DFT results

1. Si(100)-(2×1), with one H on each dimer atom, after adding 2.5 HCl per nm², one impact of a neutral 25 eV Ar atom, incident along the normal, on a line that passes 0.89 Å from H 0.8 Å below the top and 0.40 Å from Si 2.1 Å below the top, slab at 0 K, depths below the host's highest atom, negative above it: r2SCAN molecular dynamics (remark: one trajectory, not a mean) ΔE_pot at 1.2 fs -0.01 eV, ΔE_pot at 7.1 fs 0.11 eV, ΔE_pot at 13.1 fs 0.87 eV, ΔE_pot at 19 fs 2.32 eV, ΔE_pot at 25.6 fs 6.29 eV, ΔE_pot at 31.2 fs 11.70 eV
2. hydroxylated monoclinic HfO2(-111), with 2.3 terminal OH and 2.3 bridging OH per nm², recoil ejection of O from the surface, kick along the outward normal to the O atom, which has 3 O-Hf bonds to the surface and lies 1.75 Å below the highest atom, 1.31 nm² cell at 0 K, one trajectory after a recoil of 10.97 eV: r2SCAN molecular dynamics ΔE_pot at 54.88 fs 9.25 eV, ΔE_pot at 66.88 fs 9.45 eV
3. reconstructed a-SiO2 surface with F, one impact of a neutral 50 eV Ar atom, incident at 30° from the normal, on a line that passes 1.22 Å from F at the top and 0.88 Å from O 3.1 Å below the top, slab at 0 K, depths below the host's highest atom, negative above it: r2SCAN molecular dynamics (remark: one trajectory, not a mean; a learned potential made the glass) ΔE_pot at 0.8 fs -0.01 eV, ΔE_pot at 5 fs 0.11 eV, ΔE_pot at 9.2 fs 1.18 eV, ΔE_pot at 13.5 fs 5.68 eV, ΔE_pot at 18.2 fs 8.26 eV, ΔE_pot at 23 fs 5.58 eV
4. clean TiN(100) surface after addition of 8.4 H/nm², recoil ejection of NH3 from the surface, kick along the outward normal to the group NH3 as a whole, which has 1 N-Ti bond to the surface and whose N lies 0.65 Å below the highest atom, 0.71 nm² cell at 0 K, one trajectory after a recoil of 1.492 eV: r2SCAN molecular dynamics (remark: may be off, as the trajectory didn't conserve energy well) ΔE_pot at 13.3 fs 0.43 eV, ΔE_pot at 29.8 fs 0.89 eV, ΔE_pot at 52.3 fs 1.15 eV, ΔE_pot at 79.3 fs 1.24 eV, ΔE_pot at 112.3 fs 1.32 eV
5. rearranged form of amorphous Si3N4 with F and NH, one impact of a neutral 5 eV H atom, incident along the normal, on a line that passes 1.77 Å from H 0.7 Å above the top and 1.30 Å from N at the top, slab at 0 K, depths below the host's highest atom, negative above it: r2SCAN molecular dynamics (remark: one trajectory, not a mean; a learned potential made the glass) ΔE_pot at 77.5 fs 0.26 eV